Simulation summary

BaSnSi2O6 (Cmcm) was studied in r2SCAN meta-GGA, where its constant-volume specific heat capacity at 298 K equals 0.429 J g⁻¹ K⁻¹.